the reaction cyclo[C(CCH)CCHCHCH]* → cyclo[C(CCH)CCCHCH]* + H* on Ir(211); rev-vdW-DF2; length of the breaking C-H bond in the transition state 1.50 angstrom; abs(ν$_{imag}$) at the TS, rigid slab 841 cm-1; q$_{Bader}$(ads) at the TS -0.69 e; ZPE correction to E$_{a}$,fwd -0.18 eV
Mo [Im$\bar{3}$m]; PBEsol on rescaled r2SCAN geometries (remark: not checked against measurements); bulk ballistic conductance per unit area along [10$\bar{1}$] at 300 K 1.23 ×10¹⁵ S/m²
pair of neutral Ag and Te atoms in vacuum, lowest electronic state found, relative to the separated-atom limit; scalar-relativistic PBE0 (remark: not checked against measurements); energy relative to the separated atoms at R = 0.35 Å 9124.6 eV; energy relative to the separated atoms at R = 0.4 Å 6328.0 eV; energy relative to the separated atoms at R = 0.45 Å 4591.7 eV; energy relative to the separated atoms at R = 0.5 Å 3418.0 eV; energy relative to the separated atoms at R = 0.6 Å 1942.8 eV; energy relative to the separated atoms at R = 0.7 Å 1123.2 eV
gaseous As(SH)2, name: bis(sulfanyl)arsenic; ωB97M-V//ωB97X-D3(BJ) (remark: not checked against measurements); vertical IP 7.56 eV; adiabatic ionization potential 7.41 eV; vertical electron affinity EA_v 1.01 eV; adiabatic electron affinity (EA_a) 1.75 eV; vertical detachment energy (VDE) of the anion 2.02 eV
wurtzite ZnO [P6$_{3}$mc], complex of magnesium substituting for zinc and a vacant zinc site, charge +1, spin 3/2, about Cs symmetry, nucleus: Zn with 4 O at 1.94 to 2.00 Å, 2.0 Å from the atom with the most spin, mean of 2 alike, the higher in isotropic coupling's size of 2 such; HSE (remark: the isotropic part lacks core polarization); smallest-magnitude principal value of the ⁶⁷Zn hyperfine tensor -5.51 MHz; middle ⁶⁷Zn A-tensor principal value (ordered by magnitude) -5.98 MHz; ⁶⁷Zn A-tensor principal value (largest by magnitude) -7.59 MHz
the reaction Al(CH3CH(CH2)CH3)2I* → Al(CH3CH(CH2)CH3)2* + I* on Al-terminated γ-TiAl(110); rev-vdW-DF2 (remark: this method missed its lab check; only an estimate, as no saddle converged); E$_{a}$ from the adsorbed reactant 0.03 eV; apparent activation energy relative to the gas-phase reactant -1.51 eV
clean Ru(0001), reaction Mo(PhEt)2 → C16H19Mo* + H* (by C-H scission; Mo(PhEt)2 = bis(ethylbenzene)molybdenum), cell footprint 1.01 nm²; RPBE//r2SCAN+rVV10 (remark: not checked against measurements; a structure isn't fully relaxed); reaction energy to the adsorbed products relative to the separated reactants (annealed surface) 0.28 eV
amorphous HfO$_{2}$ with 6.7 OH/nm², reaction Hf(NMe2)4 → HfC8H24N4(H)* (in which the surface's O-H bond parts, with what it took from the surface in brackets; Hf(NMe2)4 = tetrakis(dimethylamido)hafnium) at a full inhibitor layer of bis(dimethylamino)dimethylsilane (bound by SiMe2(NMe2)2 + H* → SiC4H12N* + C2H7N; 1.7 per nm²), cell footprint 1.19 nm²; rev-vdW-DF2//r2SCAN+rVV10 (remark: not checked against measurements; a product has no bond to the surface, and might desorb; one patch of a glass that a learned potential made); reaction energy with the products still adsorbed, referenced to the separated reactants -0.11 eV
F-transfer step from adsorbed BF$_{2}$ to the Rh(211) surface, BF$_{2}$* → BF* + F*; r2SCAN+rVV10//rev-vdW-DF2 (remark: the same calculation in rev-vdW-DF2 missed its lab check; the slab's lower magnetic state isn't used); E$_{a}$ from the adsorbed reactant 0.80 eV
gaseous Y(tBu)Cl2; PBE0-D3(BJ); interatomic distance between the central yttrium atom and the carbon atom of the ligand 2.288 angstrom; interatomic distance between the central yttrium atom and the chlorine atom of the ligand 2.463 angstrom; intrinsic atomic orbital partial charge on the central yttrium 1.25 e; net Bader charge on the Y center 2.05 e
a-SiO_x with x = 1.75 (simulation cell: Si$_{40}$O$_{70}$), one H2 molecule, at the top of the barrier for crossing a ring of 8 Si and 7 O at one periodic cell's bottleneck, centred 2.58 Å from the nearest atom of the undisturbed structure, closest gas–glass contact H–O 2.63 Å; r2SCAN+rVV10 (remark: the glass is a bond-switching model); highest harmonic frequency from the guest-only partial Hessian 4440 cm-1; 2nd highest harmonic frequency from the guest-only partial Hessian 530 cm-1; ω$_{harm}$ of the guest (3rd highest mode, fixed host) 280 cm-1; 4th highest harmonic normal-mode frequency of the gas species with the glass network fixed 220 cm-1
NbN [P-6m2], Co migration by the vacancy mechanism, on Nb's site, paired with a vacancy of Nb, rich limits set by the pure elements or spontaneous vacancies, ignoring other compounds; PBEsol on r2SCAN geometries (remark: the same calculation in r2SCAN missed its lab check; diffusion in real samples may be far faster); activation energy of diffusion with equilibrium vacancies, Nb-rich 5.82 eV; activation energy of diffusion with equilibrium vacancies, N-rich 3.16 eV